Q: What does r²SCAN give for Ge2SnTe4 in C2/m, No. 12 (-1.6% biaxial strain in the (001) plane)?
A: The cell volume per atom is 30 Å^3/atom.

Task: estimate the GGA-PBEsol result for CaCo3CuB in P6/mmm, No. 191.
Answer: cell volume per atom 12 Å^3/atom

Task: estimate the rMGGAC result for C4H12Si in Pnma, No. 62 (at 2 GPa).
Answer: calculated minimum direct band gap 7.253 eV

Q: What does HSE06+D3 give for C14H8N2Se3 in Pca21 (at 2 GPa)?
A: The calculated VBM–CBM gap is 1.9 eV.